Computed values

| crystal | symmetry | case | functional | remark | result |
|---|---|---|---|---|---|
| trigonal SnGe2STe2 | P3m1 | at a pressure of 4 GPa | r²SCAN-L | - | calculated band-gap energy 0.5 eV |
| cubic CuPt3Al8 | Pm-3m | - | DFT-PBEsol | - | formation energy per atom -0.7 eV per atom |
| rhombohedral ordered Cd0.4Hg0.4Zn0.2Se | R3m | under biaxial strain of +2.4% in the (10-10) plane, other dimensions fixed | DFT (LDA) | - | strain energy 12.57 meV per atom; average in-plane stress (tensile positive) 2.967 GPa |
| CaPdRuSi2 | I-4m2 | - | DFT-HSE06 | without LO-TO splitting | maximum zone-center phonon frequency (no LO-TO splitting) 414 cm^-1 |
| tetragonal ordered Ge0.5Si0.5HfSb | P-4m2 | - | DFT-PBEsol | - | incompressibility 116 GPa |
| orthorhombic K2GeClBr3 | Immm | - | AM05 | - | formation energy per atom -1.3 eV per atom |
| rhombohedral SrLa2ZrO6 | R-3 | - | DFT-PBEsol | without LO-TO splitting | maximum zone-center phonon frequency (no LO-TO splitting) 644 cm^-1 |
| trigonal CTiV | P3m1 | m/n superlattice, m = 1, n = 1 | DFT-HSE06 | - | calculated band-gap energy 0.0 eV |